Simulation summary

crystal & symmetry & case & method & remark & formation enthalpy [eV] & experiment \\
\hline
Mo₃Fe₃N & Fd3̄m & neutral Fe-site vacancy (12-fold site), 28-atom supercell, referenced to the pure elements & r2SCAN+rVV10 & not the ground state; doubtful: it includes the strain energy of another functional's geometry & 1.09 & - \\
LaY₂LuO₆ & P3m1 & neutral O-site vacancy (next to 3 La, 6 O and 3 Y), 30-atom supercell, referenced to the pure elements & DFT-PBEsol & - & 6.43 & - \\
CdInAlO₄ & R3m & neutral Al-site vacancy, 28-atom supercell, referenced to the pure elements & DFT-PBE & - & 11.16 & - \\
TiW & P21/m & neutral N interstitial, 32-atom cell, Ti-rich & DFT-PBEsol & - & -2.79 & - \\
SnPbSSe & R3m & neutral Sn-site vacancy, 28-atom supercell, referenced to the pure elements & optB88-vdW & doubtful: it includes the strain energy of another functional's geometry & 1.36 & - \\
CuPt-ordered In₀.₅Ga₀.₅As & - & neutral antisite As on the Ga sublattice, 28-atom supercell, referenced to the pure elements & PET-OMAD-S (machine-learned potential) & - & 1.69 & - \\
CdZn₂S₃ & I4̄m2 & neutral O interstitial, 30-atom supercell, referenced to the pure elements & DFT-r2SCAN & - & 0.10 & - \\
Si₂CGe & P3m1 & neutral Cu interstitial, 32-atom supercell, referenced to the pure elements & MACE-MPA-0 (machine-learned potential) & - & 1.64 & - \\
SiGe & Imm2 & neutral Ge-on-Si antisite, 32-atom cell, Ge-rich & DFT (LDA) & doubtful: it includes the strain energy of another functional's geometry & 0.21 & - \\
Na₆Cl₅Br & P2/m & neutral Na-site vacancy (site 3 of 4), 24-atom supercell, referenced to the pure elements & DFT-PBE & - & 4.60 & - \\
Ti₂CGe MAX phase & - & neutral C-site vacancy, 32-atom supercell, referenced to the pure elements & PET-OMAD-S (machine-learned potential) & - & 3.13 & - \\
Co4GeSi3 & R3 & neutral N interstitial, 32-atom cell, from the pure elements & DFT-PBEsol & doubtful & 2.57 & - \\
GeSi₁₃ & R3m & neutral Si-site vacancy (site 1 of 13), Si-rich limit, 42-atom supercell & DFT-PBEsol & doubtful & 3.32 & - \\
MgCdHgTe₃ & Imm2 & neutral Te-site vacancy (next to 2 Cd and 2 Mg), 30-atom supercell, referenced to the pure elements & PET-OMAD-S (machine-learned potential) & - & 2.62 & - \\
RuNbO₄ & Cmmm & neutral O-site vacancy (next to 1 Nb and 2 Ru), 24-atom supercell, referenced to the pure elements & DFT-PBEsol & - & 4.01 & - \\
gray antimony (Sb) & - & neutral vacancy, (0001) biaxial strain ε = -2%, 32-atom cell, relative to the pure elements & MACE-MPA-0 (machine-learned potential) & doubtful: it relaxed to a cell whose proportions differ from the given one's by over 8% & 1.07 & Sb (rhombohedral, R-3m): vacancy formation energy = 1.4 eV \\
HfFeGe & P31m & neutral Ge-site vacancy (next to 6 Fe and 3 Hf), 27-atom supercell, referenced to the pure elements & PET-OMat-S (machine-learned potential) & - & 2.62 & - \\
TiAlO₃ & R3c & neutral antisite Ti on the Al sublattice, 40-atom supercell, referenced to the pure elements & MACE-MPA-0 (machine-learned potential) & - & -0.11 & - \\
BaPd₂As₂ & P2/m & neutral Pd-site vacancy, 30-atom supercell, referenced to the pure elements & rSCAN & doubtful: it includes the strain energy of another functional's geometry & 0.72 & - \\
CaScPt₄ & F4̄3m & neutral antisite Ca on the Sc sublattice, 24-atom supercell, referenced to the pure elements & MACE-MPA-0 (machine-learned potential) & - & -0.27 & - \\
Bi₂O₂Se (bismuth oxyselenide) & I4/mmm & neutral Bi-site vacancy, 25-atom supercell, referenced to the pure elements & MACE-MPA-0 (machine-learned potential) & - & 3.65 & - \\
Ga₅AlP₃As₃ & P1 & neutral P-site vacancy (site 2 of 3), 36-atom supercell, referenced to the pure elements & DFT-PBEsol & - & 3.29 & - \\
ordered WGe₀.₅Si₁.₅ & Cmmm & neutral Si-site vacancy (next to 2 Ge, 3 Si and 5 W), 24-atom supercell, referenced to the pure elements & PET-OMat-S (machine-learned potential) & - & 2.00 & - \\
Cd8S7Se & Cmmm & neutral S vacancy (site 2 of 3), 32-atom cell, from the pure elements & MACE-MPA-0 (machine-learned potential) & - & 1.56 & - \\